Formula  Symmetry  Case  Method  Remark  Total spin magnetic moment of the cell [μB]  Largest local magnetic moment (spin contribution) [μB]
Al₅Sb₃Te₃  #25  neutral vacant antimony site (site 2 of 2), 44-atom cell  PBEsol+D3(BJ)  -  0.999  0.106
sodium triniobate  #72  tungsten dopant on a niobium site (8-fold site), 1 in 6  DFT (PBEsol)  doubtful: the moment doesn't fit the electron count, so bands are partly filled on this k-mesh  0.780  0.263
Cs₂MgFeC₆N₆  #225  gallium dopant on a carbon site, 1 in 12  MS-B86bl  -  1  0.544
LiAlSi₂O₆  #21  neutral aluminum interstitial, 40-atom cell  GAM  -  1  0.106